YTaSe4 in C2/c by DFT-r2SCAN -> formation enthalpy -1.3 eV atom⁻¹
AgGaTe₂ in P2₁/c by DFT-PBEsol -> formation enthalpy -0.2 eV atom⁻¹; vs measured: AgGaTe2 (I-42d): formation enthalpy -140.2 kJ/mol
GaIn₃SeTe₃ in Cm by DFT (LDA) (remark: doubtful: it includes the strain energy of another functional's geometry) -> formation enthalpy -0.3 eV atom⁻¹
Ga₃In₄N₇ in I4̄m2 by AM05 (remark: doubtful: it includes the strain energy of another functional's geometry) -> formation enthalpy -0.1 eV atom⁻¹
WSnO4 in P213 by rSCAN (remark: doubtful: it includes the strain energy of another functional's geometry) -> formation enthalpy -2.0 eV atom⁻¹; vs measured: WSnO4 (phase not stated): formation enthalpy -1163 kJ/mol (298 K)
GaB5P6 in P3m1 by DFT-PBEsol -> formation enthalpy -0.3 eV atom⁻¹
Hf₂PSe₂ in R3̄m, atomically thin sheet, 1-layer-thick film by OFR2 (remark: doubtful: it includes the strain energy of another functional's geometry) -> formation enthalpy -1.4 eV atom⁻¹
O₃PbRu in P6₃mc by MACE-MPA-0 (machine-learned potential) -> formation enthalpy -1.1 eV atom⁻¹
Ca₆S₅Se in C2/m by DFT-PBEsol -> formation enthalpy -2.2 eV atom⁻¹
Ir₅Ru in Cmmm by MACE-MPA-0 (machine-learned potential) -> formation enthalpy 0.0 eV atom⁻¹
Ti3CN2 in P4/nmm by BEEF-vdW (remark: doubtful: it includes the strain energy of another functional's geometry) -> formation enthalpy -1.4 eV atom⁻¹
Ge₂HfPTi₂Zr₃ in Amm2 by DFT (LDA) (remark: doubtful: it includes the strain energy of another functional's geometry) -> formation enthalpy -1.0 eV atom⁻¹